formula	system	method	Ga-C distance (bond that the reaction breaks) [Å]	Ga-C Mayer bond order (bond that the reaction breaks)	Al-N distance (bond that the reaction breaks) [Å]	Al-N Mayer bond order (bond that the reaction breaks)	Ga-N distance (bond that the reaction forms) [Å]	Ga-N Mayer bond order (bond that the reaction forms)
intermediate of the gas-phase ligand exchange Ga(CH3)3 + Al(N(CH3)2)3 → Ga(N(CH3)2)(CH3)2 + Al(N(CH3)2)2(CH3)	spin multiplicity 1, containing both the breaking and the forming bonds	ωB97X-D3(BJ)	2.22	0.51	1.94	0.64	2.01	0.58